DFT results

Task: estimate the r2SCAN+rVV10 result for C12H19N5O2 (space group P-1).
Answer: electron density-of-states effective mass 6.1 m_0, effective conduction band density of states (300 K) 3.8e+20 per cm³, energy difference between the first and second conduction bands 0.14 eV, hole effective mass mp* 11 m_0, density of states effective mass of holes 9.5 m_0 and effective DOS Nv (T = 300 K) 7.3e+20 per cm³

Task: estimate the r2SCAN meta-GGA result for Cs2CaNb2O7 (space group I4/mmm).
Answer: electron density-of-states effective mass 1.1 m_0, effective conduction band density of states (300 K) 2.9e+19 per cm³, energy difference between the first and second conduction bands 0.09 eV, hole effective mass mp* 3.2 m_0, density of states effective mass of holes 8.4 m_0 and effective DOS Nv (T = 300 K) 6.1e+20 per cm³

Q: What does r2SCAN+rVV10 give for Cd3PI2Br (space group Pm)?
A: The electron density-of-states effective mass is 0.22 m_0, the effective conduction band density of states (300 K) is 2.5e+18 per cm³, the energy difference between the first and second conduction bands is 0.87 eV, the hole effective mass mp* is 0.58 m_0, the density of states effective mass of holes is 1.1 m_0 and the effective DOS Nv (T = 300 K) is 3.1e+19 per cm³.

Task: estimate the r2SCAN+U result for CoRh2GeO6 (space group R3).
Answer: electron density-of-states effective mass 3.3 m_0, effective conduction band density of states (300 K) 1.5e+20 per cm³, energy offset of the next same-spin conduction band 0.53 eV, energy of the opposite-spin conduction band minimum above the CBM 0.00 eV, hole effective mass mp* 5.6 m_0 and density of states effective mass of holes 10 m_0

Task: estimate the r2SCAN meta-GGA result for K3MnCr2S6 (space group C2/m).
Answer: electron density-of-states effective mass 1.9 m_0, effective conduction band density of states (300 K) 6.4e+19 per cm³, energy offset of the next same-spin conduction band 1.17 eV, energy of the opposite-spin conduction band minimum above the CBM 1.17 eV, hole effective mass mp* 3.5 m_0 and density of states effective mass of holes 3.5 m_0

Q: What does r2SCAN meta-GGA give for Na3B7O12 (space group P-1)?
A: The electron density-of-states effective mass is 0.66 m_0, the effective conduction band density of states (300 K) is 1.3e+19 per cm³, the energy difference between the first and second conduction bands is 1.52 eV, the hole effective mass mp* is 12 m_0, the density of states effective mass of holes is 12 m_0 and the effective DOS Nv (T = 300 K) is 9.8e+20 per cm³.

Q: What does r2SCAN meta-GGA give for Rb2Cd(CO3)2 (space group R-3m)?
A: The electron density-of-states effective mass is 0.68 m_0, the effective conduction band density of states (300 K) is 1.4e+19 per cm³, the energy difference between the first and second conduction bands is 1.95 eV, the hole effective mass mp* is 2.6 m_0, the density of states effective mass of holes is 3.5 m_0 and the effective DOS Nv (T = 300 K) is 1.7e+20 per cm³.

Q: What does r2SCAN+U give for NiWO4 (space group P2/c)?
A: The electron density-of-states effective mass is 3.7 m_0, the effective conduction band density of states (300 K) is 1.8e+20 per cm³, the energy offset of the next same-spin conduction band is 0.13 eV, the hole effective mass mp* is 4.9 m_0, the density of states effective mass of holes is 8.1 m_0 and the effective DOS Nv (T = 300 K) is 5.8e+20 per cm³.

Q: What does r2SCAN meta-GGA give for Rb(HF)(H2PO4) (space group Pna21)?
A: The electron density-of-states effective mass is 0.53 m_0, the effective conduction band density of states (300 K) is 9.6e+18 per cm³, the energy difference between the first and second conduction bands is 0.87 eV, the hole effective mass mp* is 17 m_0, the density of states effective mass of holes is 18 m_0 and the effective DOS Nv (T = 300 K) is 1.8e+21 per cm³.

Q: What does r2SCAN meta-GGA give for Fr(NH3)NH2 (space group Pnma)?
A: The electron density-of-states effective mass is 0.37 m_0, the effective conduction band density of states (300 K) is 5.6e+18 per cm³, the energy difference between the first and second conduction bands is 1.31 eV, the hole effective mass mp* is 8.5 m_0, the density of states effective mass of holes is 13 m_0 and the effective DOS Nv (T = 300 K) is 1.2e+21 per cm³.

Task: estimate the r2SCAN+rVV10 result for NH4VO2(HPO4) (space group Pca21).
Answer: electron density-of-states effective mass 14 m_0, effective conduction band density of states (300 K) 1.3e+21 per cm³, energy difference between the first and second conduction bands 0.00 eV, hole effective mass mp* 5.5 m_0, density of states effective mass of holes 6.2 m_0 and effective DOS Nv (T = 300 K) 3.9e+20 per cm³

Task: estimate the r2SCAN+U result for NiOsF6 (space group R-3).
Answer: electron density-of-states effective mass 14 m_0, effective conduction band density of states (300 K) 1.4e+21 per cm³, energy offset of the next same-spin conduction band 0.01 eV, hole effective mass mp* 11 m_0, density of states effective mass of holes 17 m_0 and effective DOS Nv (T = 300 K) 1.7e+21 per cm³

Task: estimate the r2SCAN meta-GGA result for IrSi3As2 (space group P1).
Answer: electron density-of-states effective mass 0.44 m_0, effective conduction band density of states (300 K) 7.2e+18 per cm³, energy difference between the first and second conduction bands 0.82 eV, hole effective mass mp* 0.52 m_0, density of states effective mass of holes 0.83 m_0 and effective DOS Nv (T = 300 K) 1.9e+19 per cm³

Q: What does r2SCAN meta-GGA give for V2Te2O9 (space group P21/c)?
A: The electron density-of-states effective mass is 6.8 m_0, the effective conduction band density of states (300 K) is 4.5e+20 per cm³, the energy difference between the first and second conduction bands is 0.00 eV, the hole effective mass mp* is 1.9 m_0, the density of states effective mass of holes is 2.8 m_0 and the effective DOS Nv (T = 300 K) is 1.2e+20 per cm³.

Q: What does r2SCAN+rVV10 give for AgAuAl2Te4 (space group I-42m)?
A: The electron density-of-states effective mass is 0.12 m_0, the effective conduction band density of states (300 K) is 1.1e+18 per cm³, the energy difference between the first and second conduction bands is 0.96 eV, the hole effective mass mp* is 0.50 m_0, the density of states effective mass of holes is 1.1 m_0 and the effective DOS Nv (T = 300 K) is 2.9e+19 per cm³.

Task: estimate the r2SCAN+rVV10 result for C12H8Cl2N4Ni (space group Fdd2).
Answer: electron density-of-states effective mass 5.1 m_0, effective conduction band density of states (300 K) 2.8e+20 per cm³, energy offset of the next same-spin conduction band 0.01 eV, energy of the opposite-spin conduction band minimum above the CBM 0.01 eV, hole effective mass mp* 19 m_0 and density of states effective mass of holes 9.5 m_0